| Crystal | Space group | Case | Theory | Remark | Result |
|---|---|---|---|---|---|
| K1 O3 Ta1 | #12 | Va_K[0] center, 30-atom supercell | r2SCAN+rVV10 | - | total spin magnetic moment of the cell 1 Bohr magnetons; max. atomic spin moment m_s 0.478 Bohr magnetons |
| In2 Se1 | #164 | - | HSE06 hybrid DFT | - | calculated band gap E_g 0.0 eV |
| Al2 In1 P2 Sb1 (11-20) | #156 | slab thickness = 8.1 Å | GGA-PBEsol | - | ionization potential 5.0 eV |
| Al2 As1 Ga2 Sb3 | #25 | Sb_As[0] center, 32-atom supercell | HSE06 hybrid DFT | - | calculated widest band gap in the vicinity of the Fermi level 0.937 eV; calculated E_LUMO − E_HOMO 0.937 eV |
| Al2 Cu4 Zr3 (001) | #12 | slab thickness = 14.1 Å | HSE06 hybrid DFT | - | E_vac − E_F 4.0 eV |
| wurtzite ZnSe | P63mc | Ta substituting for Zn, 4.17% Ta | DFT-LDA | doubtful: the moment doesn't fit the electron count, so bands are partly filled on this k-mesh | total spin magnetic moment of the cell 1.251 Bohr magnetons; max. atomic spin moment m_s 0.969 Bohr magnetons |
| beta-SrHN | - | - | PET-MAD-S 1.6 (machine-learned potential) | - | formation energy from the elements -0.8 eV/atom |
| MgTiGa2 | P4/mmm | neutral Ti vacancy, 32-atom cell | r2SCAN meta-GGA | - | average outward displacement of the defect's nearest neighbors -0.049 Å; max. displacement of host atoms 0.213 Å |
| Ga2 Mg1 Sr1 Zn1 | #119 | - | HISS | - | mean density of states in a window of roughly ±0.4 eV centred on E_F 0.351 states/eV per atom |
| In8Te2Se3S3 | Pm | Ge substituting for In (site 3 of 8), 1 in 16 | DFT-LDA | - | calculated E_LUMO − E_HOMO 0.000 eV |
| Ni1 P2 Si1 | #115 | - | r2SCAN meta-GGA | - | lattice constant a 3.480 Å; c-axis length 5.514 Å |
| CaRhGa3 | I4mm | Al substituting for Ga (8-fold site), 1 in 15 | r2SCAN meta-GGA | - | mean density of states in a window of roughly ±0.4 eV centred on E_F 0.447 states/eV per atom |
| HCoO2 | R-3m | (11-20) surface, 11.4 Å film | MACE-MPA-0 (machine-learned potential) | - | surface energy σ 1.2 J/m2 |
| chalcopyrite CdGeAs2 | #122 | Mg_Ge center, sublattice concentration 1/8 | LAK | doubtful: it includes the strain energy of another functional's geometry | ΔE_sub 0.5 eV |
| Hf2 Sc1 Si2 (100) | #127 | slab thickness = 14.0 Å | r2SCAN meta-GGA | - | mean density of states in a window of roughly ±0.2 eV centred on E_F 0.998 states/eV per atom |
| Hf5Ni | P2/m | - | r2SCAN meta-GGA | - | calculated band gap E_g 0.0 eV |
| Mg1 Nb1 Ti2 (110) | #123 | slab thickness = 9.3 Å | GGA-PBEsol | - | E_vac − E_F 4.3 eV |
| Co1 Pd3 (11-20) | #166 | slab thickness = 4.0 Å | GAM | - | E_vac − E_F 4.4 eV |
| ordered Mg0.8Cd0.2Te | #8 | Va_Mg[0] center (site 3 of 4), 30-atom supercell | PBEsol+D3(BJ) | - | total spin magnetic moment of the cell 1.989 Bohr magnetons; max. atomic spin moment m_s 0.423 Bohr magnetons |
| Bi1 Nb1 Zr3 (100) | #12 | slab thickness = 10.9 Å | HSEsol | doubtful: it includes the strain energy of another functional's geometry | surface energy σ 1.9 J/m2 |
| O6 Rh2 W1 (001) | #136 | slab thickness = 9.0 Å | r2SCAN+SOC | - | ionization potential 4.3 eV |
| As1 Mg2 Ni3 | #166 | Va_Ni[0] center, 24-site supercell, all Δμ = 0 relative to the elemental phases | r2SCAN meta-GGA | - | formation energy 1.1 eV |
| Hg4 S2 Se1 Te1 | #25 | As_Se center, sublattice concentration 1/4 | GGA-PBEsol | - | calculated E_LUMO − E_HOMO 0.000 eV |
| Ag1 O1 P1 S3 Zn1 | #1 | - | DFT-LDA | doubtful: it includes the strain energy of another functional's geometry | AgZnPO4–AgZnPS4 mixing energy (I-4 endmembers as reference) 23.76 meV per atom |
| Ti3Ta2NbRu6 | P4mm | neutral Ru-on-Ti antisite (site 3 of 3), 24-atom cell, from the pure elements | GGA-PBEsol | - | formation energy 2.4 eV |
| In2S2Se | C2/c | - | GGA-PBEsol | - | compression modulus 74 GPa |
| Ni1 S3 Sn1 Ti1 | #11 | 2D slab, 3 ML | vdW-DF2 | - | E_vac − E_F 4.2 eV |
| 4Hc-TaSe2 | P63mc | W substituting for Ta (site 1 of 2), 1 in 12 | r2SCAN meta-GGA | - | mean density of states in a window of roughly ±0.4 eV centred on E_F 0.618 states/eV per atom |
| Ba1 O1 Sb2 Sr3 | #107 | - | HSE06 hybrid DFT | - | lattice constant a 5.010 Å; c-axis length 17.85 Å; ρ 4.891 g/cm3; mean NN distance 2.914 Å; mean Sr NN distance 2.532 Å |
| CaTl3 | Pm-3m | (311) surface, 5.7 Å film | r2SCAN meta-GGA | - | E_vac − E_F 3.4 eV |
| MnP-type PtSi | - | Cu_Pt center, Cu doping level: 25% | LDA (VWN) | - | mean density of states in a window of roughly ±0.4 eV centred on E_F 0.291 states/eV per atom |
| Cu4 Mn1 Te4 | #121 | Fe_Mn center, sublattice concentration 1/4 | GGA-PBEsol | - | ΔE_sub 0.3 eV |